[r2SCAN] AgF8LaMg2 [I4/mmm]: CBM effective mass = 0.60 m_0
[AK13] GaInNa2Te4 [I-4]: CBM effective mass = 1.51 m_0
[PBEsol] MgSe2Zr [P63/mmc]: CBM effective mass = 0.57 m_0
[PBEsol] AsCa2Rb2Sb [P4mm]: CBM effective mass = 0.22 m_0
[r2SCAN] F2O3Sr2Ti [P4/nmm]: CBM effective mass = 0.90 m_0
[LDA] SnGe2SiO8 [C2/m]: CBM effective mass = 0.28 m_0
[r2SCAN] PbSiS2Se2 [C2]: CBM effective mass = 0.55 m_0
[r2SCAN+rVV10] Al4BiP2Sb [P-4m2]: CBM effective mass = 0.25 m_0
[rev-vdW-DF2] Bi2S2Se [R3m] (remark: doubtful: two programs disagree under rev-vdW-DF2): CBM effective mass = 0.18 m_0
[r2SCAN] ordered Hg0.5Zn0.5Se [P63mc] (remark: doubtful: the gap is so narrow that the bands may be inverted): CBM effective mass = 0.03 m_0
[PBEsol] Al2SiTe [I-42d] (remark: doubtful): CBM effective mass = 0.33 m_0
[mBJ] CaFH3K2 [Immm]: CBM effective mass = 1.16 m_0
[r2SCAN] As2MgO6 [P-31m]: CBM effective mass = 0.39 m_0
[r2SCAN] Sc2Se2Te [Immm]: CBM effective mass = 0.60 m_0
[MGGAC] YInW2O8 [P-3m1] (remark: doubtful): CBM effective mass = 1.27 m_0
[r2SCAN+D4] Ba4BiBrTe2 [I4/mmm] (remark: doubtful): CBM effective mass = 0.37 m_0